We ran r2SCAN on tetragonal Zr3ScCON2 in #123 and found that its shear modulus G is 163 GPa and its tensile modulus is 397 GPa.
We ran r2SCAN on tetragonal Ni5Ce2C3 in #127 and found that its shear modulus G is 55 GPa and its tensile modulus is 146 GPa.
We ran r²SCAN+rVV10 on hexagonal Sn8Co in #189 and found that its shear modulus G is 11 GPa and its tensile modulus is 30 GPa.
We ran r2SCAN on hexagonal GaMn6HfGe5 in #187 and found that its shear modulus G is 105 GPa and its tensile modulus is 254 GPa.
When monoclinic Ni3Te2 in #11 is calculated with r2SCAN, the shear modulus G is 37 GPa and the tensile modulus is 97 GPa.
We ran r2SCAN on Sc3Mn2Ga6 in Pnma and found that its shear modulus G is 55 GPa and its tensile modulus is 136 GPa.
When monoclinic Ti9PbO20 in #12 is calculated with r2SCAN, the shear modulus G is 90 GPa and the tensile modulus is 229 GPa.
When NbSn in P213 is calculated with r2SCAN, the shear modulus G is 46 GPa and the tensile modulus is 124 GPa.